rVV10 gives a P-for-Mo substitution (PMo) in ε-MoO₃ (1 in 8) a substitutional energy of 3.43 eV.
LDA gives barium manganese carbide (BaMn₂C₂) (space group I4/mmm, #139) (remark: doubtful: it includes the strain energy of another functional's geometry) a ΔEf of -0.16 eV/atom.
v2-sregTM predicts that a (001)-cut slab of ruthenium gallium oxide (RuGaO₄) (about 8 Å thick ({101} on the underlying tetragonal axes), with Se for the outermost O) has an E_vac − EF of 5.24 eV.
GGA-PBEsol predicts that the (112̄0) surface of calcium scandium copper germanide (CaScCu₂Ge₂) (space group P3̄m1, #164) (8.4 Å film) has a γ_surf of 1.40 J m-2.
r²SCAN predicts that the (112̄0) surface of Hg₂Zn₃Se₃Te₂ (space group R3m, #160) (6.3 Å film) has an average distance from each atom to its closest neighbor of 2.521 angstrom, a film thickness t from the outermost nuclear positions of 5.184 angstrom and a shortest interatomic distance of 2.404 angstrom.
r²SCAN gives a neutral Si vacancy (VSi) (site 2 of 7) in ordered Si₃.₅Ge₁.₅C₂ (space group P1, #1) (28-atom cell) a maximum host-atom displacement of 0.379 angstrom.
HSE06 gives intermetallic Ta₅Mo₄ (space group I4/mmm, #139) a theoretical energy band gap of 0.00 eV.
PET-OMat-S (machine-learned potential) gives MnCo5Ga2 (space group I4/mmm) a softest optical mode frequency at q = 0 (negative if unstable) of 147.9 cm-1.
HISS predicts that the (110) surface of intermetallic Zr₅Ru₄Ni (space group P4/mmm, #123) (9.1 Å film) has a theoretical energy band gap of 0.00 eV.
PET-OMat-S (machine-learned potential) gives a neutral In-on-Ag antisite defect (InAg) in intermetallic AgIn (space group P6/mmm, #191) (36-atom cell, In-rich) a formation enthalpy of 0.49 eV.
r²SCAN+D3(BJ) gives the (100) surface of Rb₂NbO₃F (space group I4mm, #107) (4.0 Å film) a CBM depth below vacuum of 0.56 eV.
GGA-PBEsol predicts that the (10-10) surface of La3In2Ge (space group P-3m1) (4.7 Å film) has a γ_surf of 0.97 J m-2.